Task: estimate the mBEEF result for La2CoAuC [P4/mmm].
Answer: D(E) averaged from about 0.4 eV below to about 0.4 eV above E$_{F}$ 0.557 states/eV per atom

Task: estimate the GFN1-xTB (tight binding) result for a neutral Va$_{\mathrm{S}}$ center (next to 2 Ti and 1 W) in W$_{2}$TiMoS$_{8}$ [#25] (24-atom supercell) (remark: doubtful: it relaxed to a cell whose proportions differ from the given one's by over 8%).
Answer: D(E) averaged from about 0.4 eV below to about 0.4 eV above E$_{F}$ 0.406 states/eV per atom

Task: estimate the r2SCAN+D3(BJ) result for a P$_{\mathrm{Te}}$ center (site 1 of 2) in Zr$_{3}$SSe$_{3}$Te$_{2}$ [#156] (substitution level 1/8).
Answer: lattice parameter a 3.806 Å, unit-cell edge length c 19.00 Å, average distance from the dopant site to its 3 nearest neighbors 2.551 Å and lattice volume change on a per-atom basis -1.191 %

Task: estimate the DFT (PBEsol) result for a Te$_{\mathrm{Bi}}$ center in CaCuBi [#186] (substitution level 1/8).
Answer: lattice parameter a 4.584 Å, unit-cell edge length c 7.574 Å, average distance from the dopant site to its 10 nearest neighbors 3.141 Å and lattice volume change on a per-atom basis 0.123 %